Q: What does RPBE give for metallic rhodium in Fm-3m ((001)[110] shear loading, all other σij = 0) (remark: not checked against measurements; in r2SCAN an instability sets in before the peak)?
A: The engineering shear strain at peak shear stress is 18.6 %.